Si–N bond cleavage in Si(NH2)3-NHSi(OH)3 (silicon nitride cluster model) via acid hydrolysis with aqueous H3O⁺, 3 further explicit waters, etchant at 1 mol/L, associative path by ωB97M-V/SMD//B3LYP-D4 (remark: this method missed its lab check) -> relative electronic energy of the pre-reactive complex (separated reactants set to zero) -95.7 kJ mol⁻¹, electronic energy of TS1 (Si–O bond formation) relative to the isolated reactants -86.3 kJ mol⁻¹, electronic energy of the first intermediate (adduct) relative to the separated reactants -105.3 kJ mol⁻¹, relative electronic energy of TS2 (H transfer, separated reactants as zero) -92.1 kJ mol⁻¹, electronic energy of the second intermediate (adduct) relative to the isolated reactants -92.1 kJ mol⁻¹, ΔE‡ of TS3 for 2 H transfers, measured from the separated reactants -76.9 kJ mol⁻¹
hydroxylated m-ZrO2(-111) with 4.5 bridging OH/nm², tetrakis(dimethylamido)hafnium adsorbed on a full inhibitor layer of butanethiol (bound by BuSH + OH* → C4H9S* + H2O; 3.0 per nm²), less one molecule per cell,, 1.33 nm² cell by transition-state theory on HSE06-D3(BJ)//r2SCAN+rVV10 (remark: not checked against measurements; with estimated vibrations) -> activation energy for molecular desorption from the Arrhenius equation at 250 °C 1.53 eV, log10 of the molecular desorption rate constant in s⁻¹ at 150 °C 6.9, log10 of the molecular desorption rate constant in s⁻¹ at 250 °C 10.4, log10 of the molecular desorption rate constant in s⁻¹ at 350 °C 12.7
CH3NH* → CH3* + NH* on TiSi(210) (Si-term., b < c < a) by harmonic transition-state theory on optB88-vdW//rev-vdW-DF2 (remark: the same calculation in rev-vdW-DF2 missed its lab check on barriers) -> log10 of the forward rate constant in s⁻¹ at 200 °C 0.1, log10 of the forward rate constant in s⁻¹ at 300 °C 2.4, log10 of the forward rate constant in s⁻¹ at 400 °C 4.1, 300 °C reverse rate constant per site at unit coverages, log10(k/s⁻¹) -4.1
reaction [GaF4(H2O)2]⁻ (octahedral, singlet) → [GaF4(H2O)]⁻ (trigonal bipyramidal, singlet) in water, balanced by liquid water by ωB97M-V/SMD//B3LYP-D4 with no outer waters (remark: not checked against measurements) -> standard Gibbs energy change at 25 °C -4.5 kJ mol⁻¹
O-deficient t-ZrO2 (P42/nmc) with 1.56% of O sites vacant and uncompensated, clamped to the polar phase's (001) plane at +2% biaxial strain, in its own lowest orientation, Zr32O63 cell by DFT (r2SCAN) (remark: the same calculation in r2SCAN+rVV10 missed its lab check; the tetragonal cell is distorted, and is tetragonal only on average) -> mean strain-clamped static permittivity, electronic plus ionic 18.8, out-of-plane static dielectric constant (constant strain, c axis in plane) 20.8, smallest principal static relative permittivity, strain-clamped 14.7, intermediate principal static dielectric constant at constant strain 20.4, largest principal low-frequency dielectric constant, clamped (fixed strain) 21.4
cubic rhodium metal [Fm-3m, no. 225], Pt replacing Rh at the coherent twin interface with (111) twin plane by PBEsol on r2SCAN geometries (remark: not checked against measurements) -> segregation energy at the site closest to the fault plane (negative = bound) 0.023 eV, E_seg at the most stable site near the fault, negative for binding 0.013 eV
gas-phase dissociation Htfac → CH3C(O)CHC(CF2)OH + F, parent molecule: trifluoroacetylacetone (enol) by B2GP-PLYP-D3(BJ)//ωB97X-D3(BJ) (remark: not checked against measurements) -> BDE(0 K) 4.89 eV
5-layer stack of WSe2 in AbA CaC AcA BaB AbA stacking, sites lettered from the bottom, anions in capitals by r2SCAN+rVV10 -> interlayer gap d between layers 1 and 2 from the bottom, measured between facing atomic planes 3.281 angstrom, interlayer gap d between layers 2 and 3 from the bottom, measured between facing atomic planes 3.259 angstrom, interlayer gap d between layers 3 and 4 from the bottom, measured between facing atomic planes 3.273 angstrom, interlayer gap d between layers 4 and 5 from the bottom, measured between facing atomic planes 3.267 angstrom
orthorhombic ZrCuSn [Pnma, no. 62], r2SCAN structure, axes b < a < c by DFT (r2SCAN) -> (ρ₀λ)_a, constant mean free path 14.4 ×10⁻¹⁶ Ω m², b-axis ρ₀λ figure of merit in the constant-mean-free-path approximation 27.8 ×10⁻¹⁶ Ω m², ρ₀λ product along c (constant mean free path approximation) 29.3 ×10⁻¹⁶ Ω m², constant-mean-free-path ρλ (harmonic mean over the three principal axes) 21.5 ×10⁻¹⁶ Ω m²
formation of [WO2(C2H4NO2)(OH)(H2O)] from [WO2(OH)2(H2O)2] and C2H5NO2 in aqueous solution with release of 2 H2O, ligand, in any protonation state: glycinate by r2SCAN-D4/SMD//B3LYP-D4 with no outer waters (remark: not checked against measurements, and ωB97M-V/SMD's mean absolute error on binding constants is 8.1 log units) -> log_10 K (25 °C) 2.7
reaction Si(CH3)2(NH2)(NHSiH3) + HF → SiF(CH3)2(NH2) + SiH3(NH2) in aqueous solution, undissociated molecules at 1 mol/L in pure water, no explicit solvent by LC-ωPBE-D3(BJ)/SMD//B3LYP-D4 (remark: checked against only a few measurements; the continuum hydrates HF too weakly) -> reaction free energy at 25 °C -82.8 kJ mol⁻¹
amorphous In-Ga-Zn-O (In:Ga:Zn = 1:1:4), O atom (of a hydroxyl; neighbours Zn at 1.96 Å (which has 4 O), Zn at 1.99 Å (5 O), In at 2.21 Å (4 O); H at 0.979 Å; 0.98 Å from the defect) at interstitial H (charge -1; as a hydroxyl; nearest metals Zn at 2.4 Å, Zn at 2.6 Å, Zn at 2.6 Å, Ga at 2.7 Å and In at 2.7 Å) by LAK ΔSCF on r2SCAN geometries (remark: a learned potential made the glass; the structure isn't a minimum in HSE06; it may ionize in a larger cell; metals trap two of the electrons, and in HSE06 such forms are almost never as stable as charge +1; without the cell's charged background, about 0.2 eV higher per unit of positive charge) -> E_B(O 1s) − ⟨E_B(O 1s, defect-free film)⟩ 0.50 eV
gas-phase oxidative addition Ir(EtCp) + H2O → IrH(EtCp)(OH) by r2SCAN-D4//ωB97X-D3(BJ) (remark: the same calculation in ωB97M-V missed its lab check on activation energies; strong spin-orbit coupling is left out) -> H(TS) − H(separated reactants) at 298 K on the singlet (S = 0) surface -75.9 kJ mol⁻¹
InN [P63mc], I1 stacking fault on (0001), with 2×10²⁰ free holes per cm³ by PBEsol on r2SCAN geometries (remark: not checked against measurements) -> planar fault energy 33.9 mJ/m²
cubic gold [Fm-3m, no. 225], in shear on (001) along [100], other stresses relaxed by DFT (r2SCAN) -> minimum phonon frequency over q-points commensurate with a small supercell at a shear strain of 5.2% (excluding acoustic modes at Γ, imaginary given as negative) 1.17 THz
pair of neutral K and Zn atoms in vacuum, lowest electronic state found, positive if the Zn end is positive by scalar-relativistic r2SCAN -> dipole moment at R = 3 Å -0.77 D, dipole moment at R = 3.25 Å -1.18 D
WCl5 + Si2H6 → WHCl4 + SiH3SiH2Cl (gas-phase ligand exchange) by PBE0-D3(BJ)//ωB97X-D3(BJ) (remark: not checked against measurements; strong spin-orbit coupling is left out) -> activation enthalpy ΔH‡ at 298 K for the doublet pathway from isolated reactants 45.4 kJ mol⁻¹
F interstitial in amorphous Ga-Zn-O (Ga:Zn = 1:5), at a site where it rests at charge -1 as a fluoride ion, with F bonded to Zn at 2.03 Å, Zn at 2.05 Å, Fermi level at the conduction band minimum, against ½F2 by DFT (r2SCAN) (remark: a learned potential made the glass; not checked against measurements; one site in one model) -> formation energy of the defect in the -1 charge state -3.20 eV
reaction star-C4* → CCC* + C* on Al/Rh-terminated RhAl(110), star-C4: three bare carbon atoms around a fourth by rev-vdW-DF2 -> transition-state C–C bond length for the bond being broken 2.17 angstrom, absolute value of the transition-state imaginary frequency, frozen slab 349 cm⁻¹, net QTAIM charge on the adsorbate in the transition state -2.10 e, ZPVE correction to the forward barrier height -0.05 eV
HF_ads → F_ads + H_ads on the (111) surface of molybdenum by optB88-vdW//rev-vdW-DF2 (remark: not checked against measurements) -> reaction energy for separately adsorbed reactants and products -1.60 eV
gaseous Cu(acac)(CO), name: (acetylacetonato)(carbonyl)copper by ωB97M-V//ωB97X-D3(BJ) (remark: not checked against measurements) -> ionisation energy (vertical) 8.27 eV, AIE 7.86 eV
amorphous InGaO_x (In/Ga = 1/2), O atom (bonded to 1 In and 2 Ga; 3.36 Å from the defect) (the higher in coupling of 2 such) at an O vacancy (charge 0; the missing O was bonded to 1 In and 2 Ga; nearest metals Ga at 1.6 Å, Ga at 1.7 Å, In at 2.2 Å, In at 3.3 Å and Ga at 3.5 Å) by HSE06 on r2SCAN geometries (remark: such values missed their lab check; a learned potential made the glass) -> ¹⁷O C_Q 5.04 MHz
bare TiN(100), reaction Ru(chd)(CO)3 → Ru(chd)(CO)2* + CO* (Ru(chd)(CO)3 = tricarbonyl(1,3-cyclohexadiene)ruthenium) at a full inhibitor layer of butanal (bound by butanal → C4H7O* + ½ H2; 5.6 per nm²), less one molecule per cell,, 1.78 nm² cell by rev-vdW-DF2//r2SCAN+rVV10 (remark: not checked against measurements; its electronic state is in doubt) -> activation energy from the adsorbed state 2.15 eV
one iridium atom on an unsupported 1H-phase WS2 monolayer with one sulfur vacancy on the upper side by r2SCAN+rVV10 (remark: this method missed its lab check) -> E_b at the lowest-energy site, relative to the free atom (positive = bound) 5.54 eV, penetration transition-state energy vs. free atom -0.67 eV, most favorable site energy measured from bulk iridium 2.04 eV, E_f of the penetration transition state (μ_Ir = bulk Ir) 6.92 eV, relative energy of the deepest site (zero: adatom on pristine sheet) -2.74 eV, energy of the penetration transition state referenced to the adatom on the pristine sheet 2.14 eV
wurtzite zinc oxide [P63mc, no. 186], complex of zinc-site gallium and zinc-site tin, charge +1, atom: Sn with 4 O at 2.12 to 2.47 Å, part of the defect by HSE06 ΔSCF on r2SCAN geometries (remark: such values missed their lab check, which had only other elements) -> ΔE_B(Sn 3d) relative to Sn_Zn (q = +2) -2.16 eV
amorphous SiO2 film surface with an areal OH density of 4.1/nm², reaction O-H* + MoOCl4 → O-MoOCl3* + HCl at a full inhibitor layer of acetic acid (bound by AcOH + OH* → C2H3O2* + H2O; 3.4 per nm²), 1.45 nm² cell by optB88-vdW//r2SCAN+rVV10 (remark: not checked against measurements; one patch of a glass that a learned potential made; the separated products may be too high; the slab has a lower form) -> ΔE, separated reactants → separated products 0.43 eV
Ru (0001), bare, HfCl4 adsorbed on a full inhibitor layer of 1-hexyne (bound by BuCCH → C6H9* + ½ H2; 6.3 per nm²), 1.57 nm² cell by optB88-vdW//r2SCAN+rVV10 (remark: not checked against measurements) -> energy change on adsorption of the intact molecule (negative if bound) -0.46 eV
tetragonal Y2CoGa8 [P4/mmm, no. 123], r2SCAN structure by LAK -> (ρ₀λ)_a, constant mean free path 11.7 ×10⁻¹⁶ Ω m², ρ₀λ product along c (constant mean free path approximation) 32.8 ×10⁻¹⁶ Ω m², constant-mean-free-path ρλ (harmonic mean over the three principal axes) 14.8 ×10⁻¹⁶ Ω m²
gas-phase reaction YCl3(CO) → YCl3 + CO by PBE0-D3(BJ) -> Y-C bond length to the leaving ligand in the reactant 2.606 angstrom, total Wiberg-Mayer bond index to the leaving ligand 0.38, relaxed stretching force constant of the bond being broken 48 N/m, q_Bader(leaving ligand) in the reactant 0.03 e, electronic dissociation energy with fragments kept at their geometries in the reactant 65 kJ mol⁻¹
Ta(NH3)Cp(CO) adsorbed on N-terminated ε-TaN(10-11) by rev-vdW-DF2 -> maximum Ta-C bond length within the adsorbate 2.48 angstrom, d(C–O) in the adsorbate 1.35 angstrom, d(Ta–N) in the adsorbate 2.30 angstrom
gaseous VCl3(OtBu) by ωB97M-V//PBE0-D3(BJ) -> spin multiplicity of the ground state 2
bare Ru(0001) versus amorphous Si2N2O with 1.7 NH2, 3.4 OH and 3.4 NH per nm², initial uptake of RuO4 with no inhibitor, precursor at 10 Pa by transition-state theory on rev-vdW-DF2//r2SCAN+rVV10 (no better than guessing on published processes) (remark: this method missed its lab check on sticking probabilities; first steps on ideal surfaces, not a film's selectivity; one patch of a glass that a learned potential made; the limits are for a further step that takes 1 s or no time; the slab has a lower form; this approach missed its lab check on selectivity; uptake on Ru(0001) may be too high) -> lower bound on the base-10 logarithm of the uptake rate on Ru(0001) relative to Si2N2O at 150 °C 10.5, lower bound on the base-10 logarithm of the uptake rate on Ru(0001) relative to Si2N2O at 250 °C 9.2, lower bound on the base-10 logarithm of the uptake rate on Ru(0001) relative to Si2N2O at 350 °C 8.3, maximum log10 ratio of uptake rates, Ru(0001) over Si2N2O, at 150 °C (upper bound) 21.2, maximum log10 ratio of uptake rates, Ru(0001) over Si2N2O, at 250 °C (upper bound) 20.5, maximum log10 ratio of uptake rates, Ru(0001) over Si2N2O, at 350 °C (upper bound) 19.9